DFT results

The complex formed by B incorporated on the Al sublattice and interstitial N in wurtzite aluminium nitride (space group P6₃mc, hexagonal) (charge +1, spin 1, about Cs symmetry, nucleus: Al with 4 N at 1.84 to 2.02 Å, 2.02 Å from the atom with the most spin) was studied in r²SCAN on HSE06 geometries (remark: the ground state is unsure), where its ²⁷Al nuclear quadrupole coupling constant (NQCC) equals 18.3 MHz and its atomic spin population (Voronoi partitioning) equals 0.020 electrons. The complex formed by Ca incorporated on the Al sublattice and an Al vacancy in alpha-aluminium oxide (charge -3, spin 1/2, about C1 symmetry, nucleus: Al with 6 O at 1.82 to 1.97 Å, 3.86 Å from the atom with the most spin) was studied in r²SCAN on HSE06 geometries (remark: the sign means little, as η is near 1), where its ²⁷Al nuclear quadrupole coupling constant (NQCC) equals -2.34 MHz. The complex formed by Al incorporated on the Hf sublattice and Si incorporated on the Hf sublattice in monoclinic hafnium dioxide (charge 0, spin 1/2, about C1 symmetry, nucleus: Al with 6 O at 1.86 to 2.01 Å, part of the defect, 4.95 Å from the atom with the most spin) was studied in HSE (remark: a lower, rearranged state exists), where its ²⁷Al nuclear quadrupole coupling constant (NQCC) equals 5.92 MHz, its η_EFG equals 0.49 and its atomic spin population (Voronoi partitioning) equals 0.000 electrons. The complex formed by Al incorporated on the Zr sublattice and Hf incorporated on the Zr sublattice in monoclinic zirconium oxide (space group P2₁/c, monoclinic) (charge 0, spin 1/2, about C1 symmetry, nucleus: Al with 6 O at 1.85 to 2.11 Å, part of the defect, 2.11 Å from the atom with the most spin) was studied in DD-PBE0 on HSE06 geometries (remark: a lower, rearranged state exists), where its ²⁷Al nuclear quadrupole coupling constant (NQCC) equals 6.44 MHz and its atomic spin population (Voronoi partitioning) equals -0.007 electrons. Within DD-PBE0 on HSE06 geometries, the complex formed by Al incorporated on the Hf sublattice and W incorporated on the Hf sublattice in hafnium zirconate (space group Pc, monoclinic) (polar orthorhombic phase, Hf and Zr in alternate (001) planes, charge -2, spin 3/2, about C1 symmetry, nucleus: Al with 6 O at 1.87 to 2.12 Å, part of the defect, 3.71 Å from the atom with the most spin) is found to have a ²⁷Al nuclear quadrupole coupling constant (NQCC) of -7.19 MHz and an atomic spin population (Voronoi partitioning) of 0.003 electrons. Al on Si's site next to Si on Hf's site in HfSiO4 (space group I41/amd) (charge -2, spin 1/2, about C1 symmetry, nucleus: Al with 4 O at 1.72 to 1.75 Å, part of the defect, 3.34 Å from the atom with the most spin) was studied in DD-PBE0 on HSE06 geometries, where its ²⁷Al nuclear quadrupole coupling constant (NQCC) equals -9.34 MHz and its atomic spin population (Voronoi partitioning) equals 0.002 electrons. Within DD-PBE0 on HSE06 geometries, the complex formed by Al incorporated on the Ge sublattice and Al incorporated on the Ge sublattice in α-quartz germanium oxide (charge -1, spin 1/2, about C1 symmetry, nucleus: Al with 4 O at 1.72 to 1.83 Å, part of the defect, 1.83 Å from the atom with the most spin, mean of 2 alike) is found to have a ²⁷Al nuclear quadrupole coupling constant (NQCC) of 10.4 MHz and an atomic spin population (Voronoi partitioning) of -0.005 electrons.